Calculated properties

Within r²SCAN+SOC, the neutral point defect Vac(Nb) (site 5 of 5) in TaNb₇AsP₇ [P2] (cell size N_atoms = 32) is found to have an average DOS within approximately ±0.4 eV of the Fermi level of 0.387 states/eV per atom.
A (110)-oriented surface of TaCu₂Al intermetallic [P4mm] (t_film = 9.9 Å) was studied in SevenNet-l3i5 (machine-learned potential), where its γ_surf equals 1.8 J/m^2.
Within HSE06, an ultrathin sheet of thallium zirconium bromide Tl₂ZrBr₆ [R-3] (1 layer thick) is found to have an ionisation energy of 7.4 eV.
The point defect S(O) in Fr₂WOCl₅ [I4mm] (sublattice concentration 1/4) was studied in HSE06 (remark: doubtful: it includes the strain energy of another functional's geometry), where its energy of substitution equals 2.5 eV.